crystal; symmetry; case; functional; remark; Seebeck coefficient S at T = 300 K and doping concentration 1e+18 cm⁻³ [uV/K]; Seebeck coefficient S at T = 300 K and doping concentration 1e+19 cm⁻³ [uV/K]; Seebeck coefficient S at T = 300 K and doping concentration 1e+20 cm⁻³ [uV/K]; Seebeck coefficient S at T = 300 K and doping concentration 1e+21 cm⁻³ [uV/K]
IrTbSi3; No. 107; holes; r2SCAN + SOC; The undoped crystal's own electrons and holes change the coefficient by 10 μV/K or more up to 10²¹ per cm³ at 300 K, up to 10²¹ at 600 K and up to 10²¹ at 900 K, and the second set's often at heavier doping and lower temperature too. Those values hang on the overlap, and on giving electrons and holes the same relaxation time. In the DFT code and without spin-orbit coupling, HSE06 gives these bands no gap; 2; 2; 2; 3